Calculated properties

PbSn3O8 (Cmmm), (010) surface, 10.3 Å film by r2SCAN+D3(BJ) → calculated band gap 0.5 eV